Computed values

r2SCAN gives the (011) surface of ZrTaNi6 (space group Pmma) (no spin) an electron work function of 4.78 eV.
G₀W₀@r2SCAN (with r2SCAN's spin-orbit coupling added) gives CsSb2S4 (space group P-1) a calculated min. direct gap (G0W0, incl. SOC) of 2.52 eV and a calculated Eg,dir − Eg (G0W0+SOC) of 0.40 eV.
r2SCAN predicts that a (11-21)-oriented SnCoZr surface (space group P-62m) (remark: on the ZrCo side of (11−21), with the saddle 0.52 eV below the gas) has a r2SCAN H2O(g) dissociative chemisorption barrier of 0.00 eV.
an optimally tuned hybrid (PBE-based) gives BaCu2SnSe4 (BCTSe) (space group Ama2) a tuned short-range Fock exchange fraction α of 31.9 % and a Wannier function spread (tuning orbital) of 2.67 Å².
r2SCAN gives Nb2NiAs (space group P21/m) a bulk modulus B0 of 206 GPa.
derived from a search for surface states (r2SCAN) gives Mo2Zn3O9 (space group P21/m) (remark: may differ on a face or cut of like energy) a semi-local surface gap normalised to the bulk value, Eg,surf/Eg,bulk of 94 %.
r2SCAN gives Ta3Se4 (space group P63/m) an A({0001})/A_total from the Wulff construction of 0.0 %.
r2SCAN+rVV10 predicts that Li4Mg (space group R-3m) has a net spin moment of 0.00 Bohr magnetons per atom.
r2SCAN+rVV10 gives Sc4Sb3S (space group R-3m) a bulk modulus B0 of 78 GPa.
r2SCAN+rVV10 gives NbAg2KSe4 (space group Ama2) a D_calc of 4.74 g/cm3, an energy relative to the most stable decomposition products of 20 meV per atom and a cohesive energy of the solid of 3.83 eV/atom.
r2SCAN gives a (1 0 4)-oriented Ga4FeMn3 surface (space group P4/mmm) an electron work function of 4.53 eV.
r2SCAN+rVV10 gives UGeTe4 (space group Cmc21) a D_calc of 7.03 g/cm3, an energy relative to the most stable decomposition products of 32 meV per atom and a cohesive energy of the solid of 3.88 eV/atom.
r2SCAN predicts that CdCu2SiSeS3 (space group Cm) has a cell volume per atom of 19.8 Å³ per atom.
r2SCAN gives CaB2C6 (space group Fmm2) a cell volume per atom of 11.4 Å³ per atom.
PBEsol gives a (1 0 5)-oriented Ir2SrGe2 surface (space group I4/mmm) an electron work function of 3.44 eV.
r2SCAN+rVV10 predicts that B20 RuGe (space group P213) has a modulus of elasticity in shear of 93 GPa and a modulus of elasticity in tension of 242 GPa.
r2SCAN predicts that SmNa3Br6 (space group R3) (remark: 4f levels left out) has a calculated Eg (direct) of 4.92 eV and a calculated electronic band gap Eg with SOC included of 4.66 eV.
r2SCAN predicts that Al2Nb (space group P63/mmc) has a cell volume per atom of 15.7 Å³ per atom.
r2SCAN gives Al3Mn4B2 (space group Cmmm) a net spin moment of 0.00 Bohr magnetons per atom.
r2SCAN+rVV10 gives Zn2SiO5 (space group Imm2) a cell volume per atom of 13.4 Å³ per atom.
r2SCANh predicts that RhAgS2 (space group P21/m) has a calculated Eg (direct) of 1.89 eV, a calculated electronic band gap Eg with SOC included of 1.56 eV, a D_calc of 5.93 g/cm3 and an energy relative to the most stable decomposition products of -37 meV per atom.
r2SCAN gives gamma-brass Cd8Au5 a net spin moment of 0.00 Bohr magnetons per atom.
r2SCAN+rVV10 gives FeMoO4 (iron(II) molybdate) (space group P-1) (remark: the magnetic order is undecided) a net spin moment of 0.67 Bohr magnetons per atom.
RPA, on RPBE's structures predicts that a (0 1 0)-oriented IrZr surface (space group Cmcm) (sites: 1) has a ΔE_H* (RPA) of -0.84 eV.
r2SCAN+rVV10 predicts that Na4Al3Si3O13H (space group R3c) has a net spin moment of 0.00 Bohr magnetons per atom.
r2SCAN+rVV10 gives In3SbTe2 (IST) (space group Immm) a bulk modulus B0 of 54 GPa.
r2SCAN predicts that Au4Pd4Sc (space group I4/mmm) has a net spin moment of 0.00 Bohr magnetons per atom.
r2SCAN gives Ru2SrO8 (space group R-3) a largest atom-resolved magnetic moment of 0.40 μB, a μ0M of 0.13 T, a Fermi-level spin polarization magnitude of 100 % and an energy advantage of parallel spin alignment over the best alternative arrangement of 10 meV per magnetic atom.
r2SCAN gives defect chalcopyrite zinc aluminum telluride an enthalpy of formation of -0.58 eV/atom.
r2SCAN predicts that a (11-23)-oriented Hf6ON surface (space group R-3) has a γ_surf of 2.06 J m-2.
r2SCAN predicts that the (001) surface of Na2UTiO6 (space group P21/c) has an ionization potential (IP) of 5.48 eV.
r2SCAN+rVV10 predicts that Hg7Pt2Cs3 (space group I4/mmm) has a D_calc of 8.78 g/cm3, a cohesive energy of the solid of 1.93 eV/atom and a density of states at the Fermi level of 0.33 per eV per atom.